Calculated properties

## BaCo₂OS₂ (Pmmn, orthorhombic)
r2SCAN results
total magnetic moment per atom: 0.00 μB/atom

## TiTaMoO₆ (P3̄1m, trigonal)
r²SCAN+U results
total magnetic moment per atom: 0.00 μB/atom

## KLu₂F₇ (P4/mbm, tetragonal)
r²SCAN+rVV10 results
total magnetic moment per atom: 0.00 μB/atom

## Rb₃LuCl₆ (R3̄c, rhombohedral)
PBE results
total magnetic moment per atom: 0.00 μB/atom

## Ba₂(SeO₃)(SeO₄) (P1̄, triclinic)
r2SCAN results
total magnetic moment per atom: 0.00 μB/atom

## Li₂NiTeO₆ (Fdd2, orthorhombic)
r²SCAN+U results
total magnetic moment per atom: 0.00 μB/atom

## K₂MnS₂ (Ibam, orthorhombic)
r2SCAN results
total magnetic moment per atom: 0.00 μB/atom

## LiTlCaO3 (Imm2)
r2SCAN results
total magnetic moment per atom: 0.00 μB/atom

## MoPO₄ (Cmcm, orthorhombic)
HSE06 results
total magnetic moment per atom: 0.00 μB/atom

## Eu₃In₂P₄ (Pnnm, orthorhombic)
r²SCAN+rVV10 results
total magnetic moment per atom: 2.33 μB/atom

## BiCoF₈ (Cmmm, orthorhombic)
r²SCAN+U results
total magnetic moment per atom: 0.00 μB/atom

## LuTaRu6B (F-43m)
r2SCAN results
total magnetic moment per atom: 0.00 μB/atom

## 2H-SnS2 (P-3m1)
r2SCAN results
total magnetic moment per atom: 0.00 μB/atom

## MnRu₂O₆ (P4₂/mnm, tetragonal)
r²SCAN+U results
total magnetic moment per atom: 0.00 μB/atom

## La₃AgSnS₇ (P6₃, hexagonal)
HSE06 results
total magnetic moment per atom: 0.00 μB/atom

## K₈Li₈Cd₃S₁₁ (R3m, rhombohedral)
r²SCAN+rVV10 results
total magnetic moment per atom: 0.00 μB/atom